Calculated properties

Compound, Symmetry, Case, Functional, Result, measured
CaAgZnSi2, I-4m2, "neutral Ag vacancy, 25-atom cell", GGA-PBEsol, density of states within about 0.4 eV of the Fermi energy 0.237 states/eV per atom, -
Sr4Pd5Zn3, P-6m2, "In substituting for Zn (site 2 of 2), 1 in 9", r2SCAN meta-GGA, density of states within about 0.4 eV of the Fermi energy 0.385 states/eV per atom, -
TiCu4, Pnma, "(100) surface, 4.5 Å film", HSE06 hybrid DFT, density of states within about 0.4 eV of the Fermi energy 0.430 states/eV per atom, -
MgSc3Pd12, P4/mmm, "neutral V_Pd (site 3 of 5), 32-atom cell", GGA-PBEsol, density of states within about 0.4 eV of the Fermi energy 0.737 states/eV per atom, -
Ti3Co2Ru2Al, C2/m, -, GGA-PBEsol, density of states within about 0.4 eV of the Fermi energy 0.622 states/eV per atom; electron spin polarization in an energy window around E_F 22.54 %; largest atomic spin magnetic moment 0.461 μ_B; formation energy referenced to the I4/mmm phases of Ti3Ru4Al and Ti3Co4Al 4.869 meV/atom, -
Mg3Y3IrCuZn, P3, -, BEEF-vdW, density of states within about 0.4 eV of the Fermi energy 0.786 states/eV per atom, -
Ta5B2Si, Fmmm, "Ge_Si, 1 in 4", GGA-PBEsol, density of states within about 0.4 eV of the Fermi energy 0.340 states/eV per atom, -
"cubic iron(II,III) oxide", -, -, AM05, density of states within about 0.4 eV of the Fermi energy 1.079 states/eV per atom; electron spin polarization in an energy window around E_F -24.88 %; largest atomic spin magnetic moment 3.816 μ_B, "ordered moment 3.82 μB (single crystal, for Fe, 298 K, A (tetrahedral) site, 1.2% Ti, room temperature uncertain)"
Ti4Al3, Cmmm, -, vdW-DF2, density of states within about 0.4 eV of the Fermi energy 0.723 states/eV per atom, -
V5Al2C3, R-3m, -, v2-sregTM, density of states within about 0.4 eV of the Fermi energy 0.508 states/eV per atom, -
TiNb2Al9, Fmmm, "neutral V_Nb, 36-atom cell", GGA-PBEsol, density of states within about 0.4 eV of the Fermi energy 0.324 states/eV per atom, -
Ti3MoC3N, R3m, "O_C (site 1 of 3), 1 in 12", GGA-PBEsol, density of states within about 0.4 eV of the Fermi energy 0.331 states/eV per atom, -
AuSnSb2, I-42d, "neutral O_i, 32-atom cell", HSE06 hybrid DFT, density of states within about 0.4 eV of the Fermi energy 0.356 states/eV per atom, -
Au4CuGa2, Pbam, -, vdW-DF-cx, density of states within about 0.4 eV of the Fermi energy 0.293 states/eV per atom, -
WV2O5N, Cmm2, close pair, OFR2, density of states within about 0.4 eV of the Fermi energy 0.436 states/eV per atom; electron spin polarization in an energy window around E_F 94.08 %; net magnetic moment of the simulation cell (spin only) 6 μ_B; largest atomic spin magnetic moment 1.533 μ_B, -
Ta5W2CN6, P3m1, -, GGA-PBEsol, density of states within about 0.4 eV of the Fermi energy 0.303 states/eV per atom, -
Zr8In2C3N3, P-3m1, "neutral V_N (site 2 of 2), 48-atom cell", HSE06 hybrid DFT, density of states within about 0.4 eV of the Fermi energy 0.263 states/eV per atom, -
Sc5ZrRu6, Immm, -, GGA-PBEsol, density of states within about 0.4 eV of the Fermi energy 0.811 states/eV per atom; modulus of rigidity (Hill average) 66.28 GPa; E_VRH 175.2 GPa; VRH Poisson's ratio 0.322; polycrystalline longitudinal sound velocity 5.627 km/s; aggregate shear-wave velocity V_S 2.885 km/s, -
Mg2La3Ga9, C2/m, -, optPBE-vdW, density of states within about 0.4 eV of the Fermi energy 0.387 states/eV per atom, -
ScPt2Sn, P63/mmc, "Ga substituting for Sn, 1 in 8", HSE06 hybrid DFT, density of states within about 0.4 eV of the Fermi energy 0.351 states/eV per atom, -
LaPt3Al2, Cmcm, -, HSE06 hybrid DFT, density of states within about 0.4 eV of the Fermi energy 0.384 states/eV per atom, -
Cs2Cd2AsBi, P4mm, -, r2SCAN+rVV10+SOC, density of states within about 0.4 eV of the Fermi energy 0.076 states/eV per atom, -
Ba3CaSn2O9, P-3m1, -, AM05, density of states within about 0.4 eV of the Fermi energy 0.818 states/eV per atom, -
α′-Ag3In, -, "Sr_Ag, 1 in 24", r2SCAN meta-GGA, density of states within about 0.4 eV of the Fermi energy 0.326 states/eV per atom, -